amorphous InGaZnO_x (In/Ga/Zn molar ratio 5/1/6), O atom (bonded to 4 In and 1 Zn at 1.97 to 2.55 Å), defect-free, quenched sample 1 by r2SCAN with semicore states (remark: such values missed their lab check; a learned potential made the glass) -> quadrupole coupling C_Q of ¹⁷O -1.73 MHz
amorphous Ga2O3, O atom (bonded to 3 Ga; 2.99 Å from the defect) at an O vacancy holding one H (charge +1; as H on metal; the missing O was bonded to 3 Ga; nearest metals Ga at 1.7 Å, Ga at 1.9 Å, Ga at 2.5 Å, Ga at 3.1 Å and Ga at 3.5 Å) by r2SCAN (remark: such values missed their lab check; a learned potential made the glass) -> quadrupole coupling C_Q of ¹⁷O 6.61 MHz, field-gradient asymmetry η 0.33
amorphous InGaZnO4, O atom (bonded to 1 Ga and 2 Zn; 2.98 Å from the defect) at interstitial H (charge -1; as a hydroxyl; nearest metals Zn at 2.3 Å, Zn at 2.5 Å, Ga at 2.6 Å, Zn at 2.6 Å and Ga at 2.7 Å) by HSE06 on r2SCAN geometries (remark: such values missed their lab check; a learned potential made the glass; metals trap two of the electrons, and in HSE06 such forms are almost never as stable as charge +1) -> quadrupole coupling C_Q of ¹⁷O 3.15 MHz
amorphous InGaZnO_x (In/Ga/Zn molar ratio 1/3/2), O atom (bonded to 3 Ga; 3.01 Å from the defect) at an O vacancy (charge +2; the missing O was bonded to 1 Ga and 2 Zn; nearest metals Zn at 2.4 Å, Zn at 2.6 Å, Ga at 2.8 Å, Ga at 3.4 Å and Ga at 3.4 Å) by r2SCAN (remark: such values missed their lab check; a learned potential made the glass) -> quadrupole coupling C_Q of ¹⁷O 6.24 MHz, field-gradient asymmetry η 0.35
In-Ga-O in the amorphous phase (In:Ga at. ratio 2:1), O atom (bonded to 2 In and 1 Ga; 3.77 Å from the defect) at interstitial H (charge +1; as a hydroxyl; nearest metals In at 2.5 Å, In at 2.6 Å, Ga at 2.6 Å, In at 2.6 Å and In at 2.7 Å) by HSE06 on r2SCAN geometries (remark: such values missed their lab check; a learned potential made the glass) -> quadrupole coupling C_Q of ¹⁷O 6.69 MHz
amorphous InGaZnO_x (In/Ga/Zn molar ratio 1/1/4), O atom (bonded to 1 In and 3 Zn; 3.12 Å from the defect) at interstitial H (charge -1; as a hydroxyl; nearest metals Zn at 2.2 Å, Zn at 2.7 Å, In at 2.7 Å, Zn at 2.7 Å and Zn at 2.8 Å) by LAK on r2SCAN geometries (remark: such values missed their lab check; a learned potential made the glass; it may ionize in a larger cell; metals trap two of the electrons, and in HSE06 such forms are almost never as stable as charge +1) -> quadrupole coupling C_Q of ¹⁷O 3.17 MHz
amorphous In-Ga-Zn oxide (In:Ga:Zn = 2:1:1), O atom (bonded to 3 In at 2.09 to 2.14 Å), defect-free, quenched sample 6 by r2SCAN with semicore states (remark: such values missed their lab check; a learned potential made the glass) -> quadrupole coupling C_Q of ¹⁷O 3.85 MHz
amorphous In-Ga-Zn oxide (In:Ga:Zn = 5:1:3), O atom (bonded to 3 In; 3.93 Å from the defect) at interstitial H (charge +1; as a hydroxyl; nearest metals Zn at 2.3 Å, In at 2.6 Å, In at 2.7 Å, In at 2.8 Å and In at 2.9 Å) by LAK on r2SCAN geometries (remark: such values missed their lab check; a learned potential made the glass) -> quadrupole coupling C_Q of ¹⁷O 4.66 MHz
amorphous In-Ga-Zn oxide (In:Ga:Zn = 2:2:1), O atom (bonded to 2 In and 2 Ga at 1.87 to 2.28 Å), defect-free, quenched sample 8 by HSE06 on r2SCAN geometries (remark: such values missed their lab check; a learned potential made the glass) -> quadrupole coupling C_Q of ¹⁷O 2.54 MHz
amorphous In-Ga oxide (In:Ga = 1:2), O atom (bonded to 2 In and 1 Ga; 2.73 Å from the defect) at an O vacancy (charge 0; the missing O was bonded to 2 In and 1 Ga; nearest metals Ga at 1.6 Å, In at 1.9 Å, In at 2.4 Å, Ga at 3.0 Å and Ga at 3.4 Å) by r2SCAN (remark: such values missed their lab check; a learned potential made the glass) -> quadrupole coupling C_Q of ¹⁷O 6.42 MHz, field-gradient asymmetry η 0.12
amorphous InGaZnO_x (In/Ga/Zn molar ratio 3/1/2), O atom (bonded to 3 In and 1 Ga at 2.13 to 2.38 Å), defect-free, quenched sample 2 by r2SCAN with semicore states (remark: such values missed their lab check; a learned potential made the glass) -> quadrupole coupling C_Q of ¹⁷O 3.41 MHz
amorphous InGaZnO_x (In/Ga/Zn molar ratio 2/3/1), O atom (bonded to 3 In at 2.01 to 2.09 Å), defect-free, quenched sample 1 by r2SCAN with semicore states (remark: such values missed their lab check; a learned potential made the glass) -> quadrupole coupling C_Q of ¹⁷O 5.56 MHz
amorphous InGaZnO_x (In/Ga/Zn molar ratio 4/2/3), O atom (neighbours Ga at 1.94 Å (which has 5 O), Zn at 1.96 Å (4 O), In at 2.21 Å (6 O), In at 2.25 Å (5 O); 2.45 Å from the defect) at an O vacancy (charge 0; the missing O was bonded to 3 In and 1 Zn; nearest metals In at 1.9 Å, In at 2.2 Å, Zn at 2.3 Å, In at 2.3 Å and Zn at 3.2 Å) by LAK on r2SCAN geometries (remark: such values missed their lab check; a learned potential made the glass; it may ionize in a larger cell; the sign means little, as η is near 1) -> quadrupole coupling C_Q of ¹⁷O 2.48 MHz, field-gradient asymmetry η 0.94
Ga-Zn-O in the amorphous phase (Ga:Zn at. ratio 1:1), O atom (bonded to 2 Ga and 1 Zn; 2.89 Å from the defect) at an O vacancy holding two H (charge 0; as two H on metals; the missing O was bonded to 2 Ga and 2 Zn; nearest metals Ga at 1.9 Å, Zn at 2.3 Å, Zn at 2.7 Å, Zn at 3.0 Å and Ga at 3.0 Å) by r2SCAN (remark: such values missed their lab check; a learned potential made the glass) -> quadrupole coupling C_Q of ¹⁷O 5.16 MHz, field-gradient asymmetry η 0.73
amorphous In-Zn oxide (In:Zn = 1:1), O atom (bonded to 4 In at 2.12 to 2.33 Å), defect-free, quenched sample 3 by r2SCAN (remark: such values missed their lab check; a learned potential made the glass) -> quadrupole coupling C_Q of ¹⁷O 2.37 MHz, field-gradient asymmetry η 0.89
amorphous In2O3, O atom (bonded to 3 In at 2.05 to 2.07 Å), defect-free, quenched sample 3 by r2SCAN (remark: such values missed their lab check; a learned potential made the glass) -> quadrupole coupling C_Q of ¹⁷O 3.60 MHz, field-gradient asymmetry η 0.29
In-Zn-O in the amorphous phase (In:Zn at. ratio 1:3), O atom (neighbours Zn at 1.88 Å (which has 3 O), Zn at 2.05 Å (4 O), Zn at 2.06 Å (4 O), In at 2.19 Å (6 O); 3.36 Å from the defect) at an O vacancy holding one H (charge +1; as H on metal; the missing O was bonded to 1 In and 3 Zn; nearest metals Zn at 1.9 Å, Zn at 1.9 Å, Zn at 2.5 Å, In at 2.7 Å and In at 3.3 Å) by HSE06 on r2SCAN geometries (remark: such values missed their lab check; a learned potential made the glass; the structure isn't a minimum in HSE06) -> quadrupole coupling C_Q of ¹⁷O -2.54 MHz, field-gradient asymmetry η 0.73
amorphous In-Ga oxide (In:Ga = 3:1), O atom (bonded to 3 In and 1 Ga; 2.75 Å from the defect) at an O vacancy holding one H (charge -1; as H on metal; the missing O was bonded to 1 In and 2 Ga; nearest metals Ga at 1.8 Å, In at 2.0 Å, Ga at 2.7 Å, Ga at 3.0 Å and Ga at 3.5 Å) by HSE06 on r2SCAN geometries (remark: such values missed their lab check; a learned potential made the glass; it may ionize in a larger cell; metals trap two of the electrons, and in HSE06 such forms are almost never as stable as charge +1) -> quadrupole coupling C_Q of ¹⁷O 3.55 MHz
amorphous InGaZnO_x (In/Ga/Zn molar ratio 1/3/6), O atom (bonded to 1 Ga and 2 Zn; 3.90 Å from the defect) at interstitial H (charge +1; as a hydroxyl; nearest metals Ga at 2.4 Å, Zn at 2.4 Å, Zn at 2.6 Å, Ga at 3.2 Å and Zn at 3.4 Å) by LAK on r2SCAN geometries (remark: such values missed their lab check; a learned potential made the glass) -> quadrupole coupling C_Q of ¹⁷O 4.46 MHz
In-Ga-O in the amorphous phase (In:Ga at. ratio 1:1), O atom (bonded to 3 In and 1 Ga; 2.64 Å from the defect) at interstitial H (charge -1; as a hydroxyl; nearest metals Ga at 2.3 Å, In at 2.5 Å, In at 2.7 Å, In at 2.7 Å and In at 2.9 Å) by r2SCAN (remark: such values missed their lab check; a learned potential made the glass; metals trap two of the electrons, and in HSE06 such forms are almost never as stable as charge +1) -> quadrupole coupling C_Q of ¹⁷O -2.78 MHz, field-gradient asymmetry η 0.40
amorphous InGaZnO_x (In/Ga/Zn molar ratio 1/4/1), O atom (bonded to 1 In, 1 Ga and 1 Zn at 1.80 to 2.20 Å), defect-free, quenched sample 2 by r2SCAN with semicore states (remark: such values missed their lab check; a learned potential made the glass) -> quadrupole coupling C_Q of ¹⁷O 5.31 MHz
amorphous InGaZnO_x (In/Ga/Zn molar ratio 1/1/2), O atom (bonded to 1 In and 3 Zn at 1.92 to 2.19 Å), defect-free, quenched sample 3 by r2SCAN (remark: such values missed their lab check; a learned potential made the glass) -> quadrupole coupling C_Q of ¹⁷O 1.22 MHz, field-gradient asymmetry η 0.64
amorphous In-Ga oxide (In:Ga = 1:5), O atom (bonded to 3 Ga; 2.64 Å from the defect) at an O vacancy (charge +2; the missing O was bonded to 3 Ga; nearest metals Ga at 2.0 Å, Ga at 2.2 Å, Ga at 2.3 Å, Ga at 3.2 Å and Ga at 3.9 Å) by r2SCAN (remark: such values missed their lab check; a learned potential made the glass) -> quadrupole coupling C_Q of ¹⁷O 6.44 MHz, field-gradient asymmetry η 0.34
amorphous In-Ga-Zn oxide (In:Ga:Zn = 10:1:1), O atom (bonded to 4 In; 3.06 Å from the defect) at an O vacancy (charge +2; the missing O was bonded to 3 In and 1 Zn; nearest metals In at 2.5 Å, In at 2.5 Å, In at 2.6 Å, Zn at 2.7 Å and In at 3.3 Å) by HSE06 on r2SCAN geometries (remark: such values missed their lab check; a learned potential made the glass) -> quadrupole coupling C_Q of ¹⁷O -2.48 MHz